Simulation summary

With r²SCAN, we obtain for NbVAl$_{2}$ [P4/mmm] a formation energy of -0.3 eV per atom.